palladium monosilicide (space group No. 62), rearranged defect that replaces one Si with C
functional: GGA-PBEsol
remark: not checked against measurements
formation energy relative to that of interstitial C next to a vacancy of Si: -0.90 eV